Simulation summary

compound, symmetry, case, theory, result, experimental value
CsAcSeS, P2/m, -, r2SCAN, density 5.250 g/cm³; mean distance to the nearest neighbour 3.198 Å; lattice constant a 7.888 Å; lattice constant b 4.553 Å; lattice constant c 8.703 Å; β of the conventional cell 107.6 °, -
NbSi3C3Sn, "Pm, no. 6", -, r2SCAN, density 4.936 g/cm³; mean distance to the nearest neighbour 1.962 Å; lattice constant a 5.451 Å; lattice constant b 3.094 Å; lattice constant c 6.800 Å; β of the conventional cell 103.2 °, -
SrPb5Si2Cl4, C2/m, -, r2SCAN, density 5.860 g/cm³; mean distance to the nearest neighbour 2.852 Å; lattice constant a 7.672 Å; lattice constant b 13.78 Å; lattice constant c 7.670 Å; β of the conventional cell 112.5 °, -
zinc-blende InP, F-43m, +2% biaxial strain in the (110) plane, HSE06, density 4.585 g/cm³; mean distance to the nearest neighbour 2.569 Å; shortest distance from P to its first shell of neighbours 2.569 Å; longest distance from P to its first shell of neighbours 2.590 Å; strain normal to the (110) plane -1.243 %, unstrained InP (F-43m): density = 4.787 g/cm³ (300 K)